amorphous mixed oxide of indium, gallium and zinc in the atomic proportions 3:1:2, In atom (bonded to 5 O and 1 H; to 6 O without the defect; 2.04 Å from the defect) at an O vacancy holding two H (charge +2; as one H on metal and a hydroxyl; the missing O was bonded to 2 In, 1 Ga and 1 Zn; nearest metals In at 2.0 Å, In at 2.2 Å, Ga at 2.2 Å, Zn at 2.9 Å and Ga at 3.4 Å)
functional: r2SCAN
remark: such values missed their lab check, which had only other elements; a learned potential made the glass; the sign means little, as η is near 1
indium-115 quadrupolar coupling C_Q: 183 MHz
EFG tensor asymmetry: 0.96

amorphous InGaZnO4 of low density (4.75 g/cm³), In atom (bonded to 5 O; 2.56 Å from the defect) at interstitial H (charge +1; as a hydroxyl; nearest metals In at 2.6 Å, In at 2.6 Å, In at 3.0 Å, Ga at 3.0 Å and Zn at 3.3 Å)
functional: LAK on r²SCAN geometries
remark: such values missed their lab check, which had only other elements; a learned potential made the glass; the sign means little, as η is near 1
indium-115 quadrupolar coupling C_Q: 229 MHz

amorphous indium-gallium oxide (2:1 In:Ga), In atom (bonded to 7 O at 2.17 to 2.42 Å), quenched, defect-free, sample ID 2
functional: LAK on r²SCAN geometries
remark: such values missed their lab check, which had only other elements; a learned potential made the glass
indium-115 quadrupolar coupling C_Q: -182 MHz

amorphous mixed oxide of indium, gallium and zinc in the atomic proportions 10:1:1, In atom (bonded to 4 O and 1 H; to 6 O without the defect; 1.94 Å from the defect) at an O vacancy holding one H (charge +1; as H on metal; the missing O was bonded to 3 In; nearest metals In at 2.0 Å, In at 2.3 Å, In at 2.4 Å, In at 3.1 Å and In at 3.6 Å)
functional: LAK on r²SCAN geometries
remark: such values missed their lab check, which had only other elements; a learned potential made the glass
indium-115 quadrupolar coupling C_Q: -217 MHz

amorphous mixed oxide of indium, gallium and zinc in the atomic proportions 4:1:1, In atom (bonded to 5 O; to 6 O without the defect; 2.45 Å from the defect) at an O vacancy (charge +2; the missing O was bonded to 2 In and 2 Ga; nearest metals Ga at 2.2 Å, In at 2.3 Å, In at 2.5 Å, Ga at 2.8 Å and Zn at 3.3 Å)
functional: r2SCAN
remark: such values missed their lab check, which had only other elements; a learned potential made the glass; includes a lasting rearrangement of the glass
indium-115 quadrupolar coupling C_Q: 235 MHz
EFG tensor asymmetry: 0.88

amorphous mixed oxide of indium, gallium and zinc in the atomic proportions 2:2:1, In atom (bonded to 4 O at 1.99 to 2.12 Å), quenched, defect-free, sample ID 8
functional: HSE06 on r²SCAN geometries
remark: such values missed their lab check, which had only other elements; a learned potential made the glass; the sign means little, as η is near 1
indium-115 quadrupolar coupling C_Q: -366 MHz

amorphous mixed oxide of indium, gallium and zinc in the atomic proportions 1:3:6, In atom (bonded to 5 O; 2.55 Å from the defect) at an O vacancy holding two H (charge +2; as one H on metal and a hydroxyl; the missing O was bonded to 1 In, 1 Ga and 1 Zn; nearest metals Ga at 2.1 Å, Zn at 2.5 Å, In at 2.7 Å, Zn at 3.3 Å and Ga at 3.5 Å)
functional: r2SCAN
remark: such values missed their lab check, which had only other elements; a learned potential made the glass
indium-115 quadrupolar coupling C_Q: 231 MHz
EFG tensor asymmetry: 0.57

amorphous In-Ga oxide (In:Ga = 1:2), In atom (bonded to 5 O; 2.51 Å from the defect) at interstitial H (charge +1; as a hydroxyl; nearest metals Ga at 2.3 Å, In at 2.5 Å, In at 2.5 Å, Ga at 2.7 Å and Ga at 2.9 Å)
functional: HSE06 on r²SCAN geometries
remark: such values missed their lab check, which had only other elements; a learned potential made the glass
indium-115 quadrupolar coupling C_Q: -298 MHz

amorphous In-Ga-Zn oxide (In:Ga:Zn = 5:1:3), In atom (bonded to 6 O at 2.11 to 2.40 Å) (the lower in coupling of 2 such), defect-free, quenched sample 1
functional: r²SCAN with semicore states
remark: such values missed their lab check, which had only other elements; a learned potential made the glass; the sign means little, as η is near 1
indium-115 quadrupolar coupling C_Q: -59 MHz

amorphous mixed oxide of indium, gallium and zinc in the atomic proportions 4:2:3, In atom (bonded to 6 O; to 7 O without the defect; 3.45 Å from the defect) at an O vacancy (charge 0; the missing O was bonded to 2 In and 2 Zn; nearest metals In at 2.1 Å, Zn at 2.1 Å, Zn at 2.6 Å, In at 3.2 Å and In at 3.5 Å)
functional: LAK on r²SCAN geometries
remark: such values missed their lab check, which had only other elements; a learned potential made the glass; it may ionize in a larger cell; includes a lasting rearrangement of the glass
indium-115 quadrupolar coupling C_Q: 134 MHz

amorphous mixed oxide of indium, gallium and zinc in the atomic proportions 2:1:3, In atom (bonded to 5 O at 2.07 to 2.20 Å) (the lower in coupling of 2 such), quenched, defect-free, sample ID 2
functional: HSE06 on r²SCAN geometries
remark: such values missed their lab check, which had only other elements; a learned potential made the glass
indium-115 quadrupolar coupling C_Q: -88 MHz

amorphous form of In2O3, In atom (bonded to 5 O; 3.17 Å from the defect) at an O vacancy holding one H (charge -1; as H on metal; the missing O was bonded to 3 In; nearest metals In at 2.1 Å, In at 2.4 Å, In at 2.5 Å, In at 3.2 Å and In at 3.6 Å)
functional: HSE06 on r²SCAN geometries
remark: such values missed their lab check, which had only other elements; a learned potential made the glass; it may ionize in a larger cell; metals trap two of the electrons, and in HSE06 such forms are almost never as stable as charge +1; includes a lasting rearrangement of the glass
indium-115 quadrupolar coupling C_Q: 196 MHz